DD-r2SCAN predicts that the Y_{Hf}-N_{O} associate in HfSiO4 in I41/amd, #141 (lowest-energy structure taken separately for each charge) (remark: the pair may not be bound; not checked against measurements) has a relaxation volume in charge state -1 with the Fermi level at the valence band maximum of 11.6 Å³ and a relaxation volume for q = -1, E_F at the CBM of 7.7 Å³. DD-r2SCAN gives the Va_{O}-Y_{Hf} associate in polar orthorhombic HfO2 in Pca21, #29 (lowest-energy structure taken separately for each charge) (remark: not checked against measurements) a relaxation volume ΔV_rel of the 0 charge state of 4.3 Å³. DD-r2SCAN gives the K_{i}-B_{Si} associate in alpha-quartz SiO2 in P3221, #154 (lowest-energy structure taken separately for each charge) (remark: depends on the cell's size; not checked against measurements) a relaxation volume ΔV_rel of the 0 charge state of 25.3 Å³, a slope of the defect formation energy versus biaxial strain in the (001) plane (tensile positive) for charge state 0 of -135 meV/%, a lowest slope of formation energy vs. tensile strain among defect orientations, uniaxial stress along [100], charge 0 of -109 meV/% and a strain derivative of the defect formation energy for uniaxial stress along [100] (tensile strain positive), charge state 0, maximum over defect orientations of 3 meV/%. r²SCAN gives the Li_{i}-Be_{Ga} associate in cubic GaAs (lowest-energy structure taken separately for each charge) a relaxation volume ΔV_rel of the 0 charge state of -5.4 Å³, a slope of the defect formation energy versus biaxial strain in the (001) plane (tensile positive) for charge state 0 of 28 meV/%, a lowest slope of formation energy vs. tensile strain among defect orientations, uniaxial stress along [110], charge 0 of 11 meV/% and a strain derivative of the defect formation energy for uniaxial stress along [110] (tensile strain positive), charge state 0, maximum over defect orientations of 16 meV/%.